Calculated properties

We ran r²SCAN-D4/SMD//B3LYP-D4 on the aqueous cleavage of the Ge-F bond of Ge(OH)3-F by H3PO4 (3 further explicit waters, etchant at 1 mol/L, associative path) (remark: this method missed its lab check; the change with temperature is unreliable) and found that its per-bond log10 TST rate (rate in s⁻¹) for 1 M etchant at T = 80 °C is 7.2 and its per-bond log10 TST rate (rate in s⁻¹) for 1 M etchant at T = 160 °C is 6.1.
We ran LC-ωPBE-D3(BJ)/SMD//B3LYP-D4 on the In–As oxidation reaction between HO2⁻ and the In(OH)2(H2O)–AsH2 molecular cluster model of InAs in aqueous solution (1 M etchant, +3 explicit H2O, multi-step oxidation) (remark: this method missed its lab check; the change with temperature is unreliable; the metal has fewer neighbors than in many solids, so may react far more easily than its film; the metal may hold too few waters; ωB97M-V's barriers on metals are below measured ones) and found that its per-bond log10 TST rate (rate in s⁻¹) for 1 M etchant at T = 80 °C is -6.2.
We ran r²SCAN-D4/SMD//B3LYP-D4 on Si–Ge bond cleavage in Si(OH)3-GeH3 (a cluster model of SiGe) by OH⁻ in aqueous solution (3 additional explicit H₂O, etchant at 1 mol L⁻¹, associative reaction path) (remark: this method missed its lab check; the change with temperature is unreliable; ωB97M-V's barriers for Ge and SiGe are far above those from measured etch rates) and found that its per-bond log10 TST rate (rate in s⁻¹) for 1 M etchant at T = 80 °C is 4.5.
We ran LC-ωPBE-D3(BJ)/SMD//B3LYP-D4 on Si–Cl bond cleavage in SiH3-Cl by H2O in aqueous solution (associative mechanism, in pure water, 3 extra water molecules treated explicitly) (remark: this method missed its lab check; the change with temperature is unreliable) and found that its lg(k/s⁻¹) per bond from Eyring theory in pure H2O at 80 °C is 8.5 and its lg(k/s⁻¹) per bond from Eyring theory in pure H2O at 160 °C is 8.0.
When the aqueous-phase scission of the Si-O linkage by HF with H3O⁺ in the Si(CH3)(OH)2-OSi(OH)3 cluster representing a low-κ organosilicate dielectric (3 extra explicit H2O, [preassociated etchant] = 1 M, associative mechanism) is calculated with r²SCAN-D4/SMD//B3LYP-D4 (remark: this method missed its lab check; the change with temperature is unreliable), the log10 of the Eyring rate constant per bond (s⁻¹) at 80 °C and 1 M preassociated etchant is 3.4.
When the Si-O bond-breaking step in wet etching of SiO2 (modeled by the Si(OH)3-OSiH3 cluster) by liquid water (associative mechanism, in pure water, 3 extra water molecules treated explicitly) is calculated with DLPNO-CCSD(T)/CBS//B3LYP-D4 plus ωB97M-V/SMD solvation (remark: this method missed its lab check; the change with temperature is unreliable), the lg(k/s⁻¹) per bond from Eyring theory in pure H2O at 80 °C is -2.9 and the lg(k/s⁻¹) per bond from Eyring theory in pure H2O at 160 °C is -1.9.
We ran r²SCAN-D4/SMD//B3LYP-D4 on the Si–O bond-breaking reaction between H2O and the organosilicate low-k model compound Si(OSiH3)2(CH3)-OSiH3 in the aqueous phase (associative mechanism, in pure water, 3 extra water molecules treated explicitly) (remark: this method missed its lab check; the change with temperature is unreliable) and found that its lg(k/s⁻¹) per bond from Eyring theory in pure H2O at 80 °C is -3.4 and its lg(k/s⁻¹) per bond from Eyring theory in pure H2O at 160 °C is -2.3.
When the aqueous cleavage of the Si-O bond of Si(OSiH3)(OH)2-OSiH3 (a cluster model of SiO2) by HF with acetic acid (3 further explicit waters, etchant at 1 mol/L, its parts already together, associative path) is calculated with ωB97M-V/C-PCM//B3LYP-D4 (remark: this method missed its lab check; the change with temperature is unreliable), the log10 of the Eyring rate constant per bond (s⁻¹) at 80 °C and 1 M preassociated etchant is 1.5.
We ran LC-ωPBE-D3(BJ)/SMD//B3LYP-D4 on Si-H bond oxidation by HO2⁻ in water (Si cluster model Si(SiH3)2F-H) (1 M etchant, +3 explicit H2O, multi-step oxidation) (remark: this method missed its lab check; the change with temperature is unreliable) and found that its per-bond log10 TST rate (rate in s⁻¹) for 1 M etchant at T = 80 °C is 0.3.
When Nb-N cleavage by aqueous HF2⁻ etchant on surface-oxidized Nb nitride (surface cluster model NbO(OH)2-NHNbO(OH)2) (explicit solvation by 3 further H2O, 1 mol dm⁻³ etchant, mechanism in which the metal first coordinates the new ligand) is calculated with LC-ωPBE-D3(BJ)/SMD//B3LYP-D4 (remark: this method missed its lab check; the change with temperature is unreliable; the metal has fewer neighbors than in many solids, so may react far more easily than its film; the metal may hold too few waters; ωB97M-V's barriers on metals are below measured ones; forms with a further bridge, which can be much lower, were left out), the per-bond log10 TST rate (rate in s⁻¹) for 1 M etchant at T = 80 °C is 7.1.
We ran PBE0-D3(BJ)/SMD//B3LYP-D4 on In-P bond breaking by acid hydrolysis (H3O⁺, aqueous) in the In(OH)2(H2O)-PH2 cluster model of InP (hydrolysis in 1 M etchant with 3 extra explicit solvent waters) (remark: this method missed its lab check; the change with temperature is unreliable; the metal has fewer neighbors than in many solids, so may react far more easily than its film; the metal may hold too few waters; ωB97M-V's barriers on metals are below measured ones) and found that its per-bond log10 TST rate (rate in s⁻¹) for 1 M etchant at T = 80 °C is 0.9 and its per-bond log10 TST rate (rate in s⁻¹) for 1 M etchant at T = 160 °C is 3.1.
When the Zn-O bond-breaking reaction between HF and Zn(OH)(H2O)2-OGa(OH)2(H2O) in water (model cluster for oxides of In, Ga, Zn or Sn, including IGZO and ITO) (explicit solvation by 3 further H2O, 1 mol dm⁻³ etchant, mechanism in which the metal first coordinates the new ligand) is calculated with r²SCAN-D4/SMD//B3LYP-D4 (remark: this method missed its lab check; the change with temperature is unreliable; the metal has fewer neighbors than in many solids, so may react far more easily than its film; the metal may hold too few waters; ωB97M-V's barriers on metals are below measured ones; forms with a further bridge, which can be much lower, were left out), the per-bond log10 TST rate (rate in s⁻¹) for 1 M etchant at T = 80 °C is 9.2.
When the aqueous cleavage of the Ge-S bond of Ge(OH)3-SGeH3 (a cluster model of sulfur-passivated germanium) by H2O2 (keeping its O-O bond) (3 additional explicit H₂O, etchant at 1 mol L⁻¹, associative reaction path) is calculated with LC-ωPBE-D3(BJ)/SMD//B3LYP-D4 (remark: this method missed its lab check; the change with temperature is unreliable), the per-bond log10 TST rate (rate in s⁻¹) for 1 M etchant at T = 80 °C is -4.4.
We ran r²SCAN-D4/SMD//B3LYP-D4 on the aqueous cleavage of the Ga-Sb bond of GaCl2(H2O)-SbH2 (a cluster model of GaSb) by HF (3 further explicit waters, etchant at 1 mol/L, a path on which the metal first binds the new group) (remark: this method missed its lab check; the change with temperature is unreliable; the metal has fewer neighbors than in many solids, so may react far more easily than its film; the metal may hold too few waters; ωB97M-V's barriers on metals are below measured ones) and found that its per-bond log10 TST rate (rate in s⁻¹) for 1 M etchant at T = 80 °C is 1.5.
When aqueous-phase Si–Br cleavage through HF attack on a SiH(SiH3)2–Br cluster representing silicon after halogen etching (reactants plus 3 explicit H2O, etchant conc. 1 M, direct non-adduct route) is calculated with LC-ωPBE-D3(BJ)/SMD//B3LYP-D4 (remark: this method missed its lab check; the change with temperature is unreliable; rough, as its top isn't a saddle), the per-bond log10 TST rate (rate in s⁻¹) for 1 M etchant at T = 80 °C is 6.9.
When the H2O2-induced oxidation in water of the Si–Ge linkage in a SiF3–GeH3 cluster representing SiGe (1 M etchant, +3 explicit H2O, multi-step oxidation) is calculated with r²SCAN-D4/SMD//B3LYP-D4 (remark: this method missed its lab check; the change with temperature is unreliable; ωB97M-V's barriers for Ge and SiGe are far above those from measured etch rates), the per-bond log10 TST rate (rate in s⁻¹) for 1 M etchant at T = 80 °C is 7.7.
We ran r²SCAN-D4/SMD//B3LYP-D4 on the aqueous cleavage of the B-O bond of B(OH)2-OSi(OH)3 (a cluster model of borosilicate glass) by NH2OH (by its O) (3 additional explicit H₂O, etchant at 1 mol L⁻¹, associative reaction path) (remark: this method missed its lab check; the change with temperature is unreliable) and found that its per-bond log10 TST rate (rate in s⁻¹) for 1 M etchant at T = 80 °C is 4.9.
When Si–O bond cleavage in Si(OH)2F-OSi(OH)3 (SiO2 cluster model) by HF2⁻ and NH4⁺ in aqueous solution (3 extra explicit H2O, [preassociated etchant] = 1 M, associative mechanism) is calculated with LC-ωPBE-D3(BJ)/SMD//B3LYP-D4 (remark: this method missed its lab check; the change with temperature is unreliable), the log10 of the Eyring rate constant per bond (s⁻¹) at 80 °C and 1 M preassociated etchant is 3.6.
When the H2O2-induced oxidation in water of the Ge–Sn linkage in a GeH2(OH)–SnH3 cluster representing GeSn (extra explicit H2O: 3, etchant: 1 mol/L, mechanism: one-step oxidation) is calculated with PBE0-D3(BJ)/SMD//B3LYP-D4 (remark: this method missed its lab check; the change with temperature is unreliable; B3LYP-D4 and ωB97M-V disagree, so the saddle may be misplaced), the per-bond log10 TST rate (rate in s⁻¹) for 1 M etchant at T = 80 °C is -7.4.
We ran r²SCAN-D4/SMD//B3LYP-D4 on the aqueous cleavage of the Zn-O bond of Zn(OH)(H2O)2-OIn(OH)2(H2O) (a cluster model of an oxide of In, Ga, Zn or Sn, such as IGZO or ITO) by HF with H3O⁺ (3 further explicit waters, etchant at 1 mol/L, its parts already together, a path on which the metal first binds the new group) (remark: this method missed its lab check; the change with temperature is unreliable; the metal has fewer neighbors than in many solids, so may react far more easily than its film; the metal may hold too few waters; ωB97M-V's barriers on metals are below measured ones; forms with a further bridge, which can be much lower, were left out) and found that its log10 of the Eyring rate constant per bond (s⁻¹) at 80 °C and 1 M preassociated etchant is 6.5.
We ran r²SCAN-D4/SMD//B3LYP-D4 on the Si–N bond-breaking reaction of Si(NH2)3-NH2 (a cluster representing silicon nitride) with HF and acetic acid in water (3 extra explicit H2O, [preassociated etchant] = 1 M, associative mechanism) (remark: this method missed its lab check; the change with temperature is unreliable; ωB97M-V's Si-N barriers are far below those from measured etch rates) and found that its log10 of the Eyring rate constant per bond (s⁻¹) at 80 °C and 1 M preassociated etchant is 7.2.
When Nb–N bond breaking by acid (H3O⁺) hydrolysis at an oxidized niobium nitride surface in water (cluster model: NbO(OH)2-NHNbO(OH)2) (hydrolysis in 1 M etchant with 3 extra explicit solvent waters) is calculated with r²SCAN-D4/SMD//B3LYP-D4 (remark: this method missed its lab check; the change with temperature is unreliable; rough, as its top isn't a saddle; the metal has fewer neighbors than in many solids, so may react far more easily than its film; the metal may hold too few waters; ωB97M-V's barriers on metals are below measured ones; forms with a further bridge, which can be much lower, were left out), the per-bond log10 TST rate (rate in s⁻¹) for 1 M etchant at T = 80 °C is 8.8 and the per-bond log10 TST rate (rate in s⁻¹) for 1 M etchant at T = 160 °C is 9.9.
When the Ge(GeH3)2(SiH3)-H + H2O2 reaction (aqueous Ge-H oxidation, cluster model of SiGe) (extra explicit H2O: 3, etchant: 1 mol/L, mechanism: one-step oxidation) is calculated with LC-ωPBE-D3(BJ)/SMD//B3LYP-D4 (remark: this method missed its lab check; the change with temperature is unreliable; B3LYP-D4 and ωB97M-V disagree, so the saddle may be misplaced; ωB97M-V's barriers for Ge and SiGe are far above those from measured etch rates), the per-bond log10 TST rate (rate in s⁻¹) for 1 M etchant at T = 80 °C is -14.9.
We ran r²SCAN-D4/SMD//B3LYP-D4 on the aqueous cleavage of the Ge-Te bond of GeH2(OH)-TeGeH3 (a cluster model of GeTe) by water (3 further explicit waters, in pure water, direct path with no adduct) (remark: this method missed its lab check; the change with temperature is unreliable) and found that its lg(k/s⁻¹) per bond from Eyring theory in pure H2O at 80 °C is 3.2 and its lg(k/s⁻¹) per bond from Eyring theory in pure H2O at 160 °C is 3.4.
We ran PBE0-D3(BJ)/SMD//B3LYP-D4 on the breaking of the Si-O bond in Si(OH)3-OB(OH)3⁻ (a model cluster for borosilicate glass) by OH⁻ in aqueous solution (3 additional explicit H₂O, etchant at 1 mol L⁻¹, associative reaction path) (remark: this method missed its lab check; the change with temperature is unreliable; continuum solvation is poor at so high a charge) and found that its per-bond log10 TST rate (rate in s⁻¹) for 1 M etchant at T = 80 °C is 1.3.
When the Ge–Sn oxidation reaction between HO2⁻ and the Ge(OH)3–SnH3 molecular cluster model of GeSn in aqueous solution (1 M etchant, +3 explicit H2O, multi-step oxidation) is calculated with r²SCAN-D4/SMD//B3LYP-D4 (remark: this method missed its lab check; the change with temperature is unreliable), the per-bond log10 TST rate (rate in s⁻¹) for 1 M etchant at T = 80 °C is 9.4.
We ran ωB97M-V/C-PCM//B3LYP-D4 on the In-Sb bond-breaking step in wet etching of InSb (modeled by the In(OH)2(H2O)-SbH2 cluster) by liquid water (neat H₂O, hydrolytic route, 3 added explicit H₂O) (remark: this method missed its lab check; the change with temperature is unreliable; the metal has fewer neighbors than in many solids, so may react far more easily than its film; the metal may hold too few waters; ωB97M-V's barriers on metals are below measured ones) and found that its lg(k/s⁻¹) per bond from Eyring theory in pure H2O at 80 °C is -9.2 and its lg(k/s⁻¹) per bond from Eyring theory in pure H2O at 160 °C is -6.4.
We ran PBE0-D3(BJ)/SMD//B3LYP-D4 on the aqueous cleavage of the Si-O bond of SiF3-OSi(CH3)3 (a cluster model of a silylated oxide or low-k film) by HF (3 additional explicit H₂O, etchant at 1 mol L⁻¹, associative reaction path) (remark: this method missed its lab check; the change with temperature is unreliable) and found that its per-bond log10 TST rate (rate in s⁻¹) for 1 M etchant at T = 80 °C is 3.9.
We ran PBE0-D3(BJ)/SMD//B3LYP-D4 on H3PO4-mediated Si–N bond cleavage in the Si(NHSiH3)2(NH2)-NHSiH3 cluster model of SiN_x in water (3 additional explicit H₂O, etchant at 1 mol L⁻¹, associative reaction path) (remark: this method missed its lab check; the change with temperature is unreliable; ωB97M-V's Si-N barriers are far below those from measured etch rates) and found that its per-bond log10 TST rate (rate in s⁻¹) for 1 M etchant at T = 80 °C is 6.9 and its per-bond log10 TST rate (rate in s⁻¹) for 1 M etchant at T = 160 °C is 7.1.
We ran DLPNO-CCSD(T)/CBS//B3LYP-D4 plus ωB97M-V/SMD solvation on the aqueous cleavage of the Si-O bond of Si(CH2Cl)(OH)2-OSiH3 (a cluster model of a low-k film or a silane's monolayer) by HF (3 additional explicit H₂O, etchant at 1 mol L⁻¹, associative reaction path) (remark: this method missed its lab check; the change with temperature is unreliable) and found that its per-bond log10 TST rate (rate in s⁻¹) for 1 M etchant at T = 80 °C is 1.5.
We ran PBE0-D3(BJ)/SMD//B3LYP-D4 on the aqueous cleavage of the Si-N bond of Si(NH2)3-NHSiH3 (a cluster model of silicon nitride) by H2SO4 (3 further explicit waters, etchant at 1 mol/L, its parts already together, associative path) (remark: this method missed its lab check; the change with temperature is unreliable; probably overstates the barrier, as another protonated group would leave first; ωB97M-V's Si-N barriers are far below those from measured etch rates) and found that its log10 of the Eyring rate constant per bond (s⁻¹) at 80 °C and 1 M preassociated etchant is 4.1 and its log10 of the Eyring rate constant per bond (s⁻¹) at 160 °C and 1 M preassociated etchant is 5.7.
When the aqueous cleavage of the Si-N bond of SiF-NH at a corner of the cage Si4(NH)6, whose other corners bear H (a cluster model of silicon nitride) by water (helped by H3PO4) (3 further explicit waters, etchant at 1 mol/L, associative path) is calculated with ωB97M-V/C-PCM//B3LYP-D4 (remark: this method missed its lab check; the change with temperature is unreliable; ωB97M-V's Si-N barriers are far below those from measured etch rates), the per-bond log10 TST rate (rate in s⁻¹) for 1 M etchant at T = 80 °C is 6.4 and the per-bond log10 TST rate (rate in s⁻¹) for 1 M etchant at T = 160 °C is 6.0.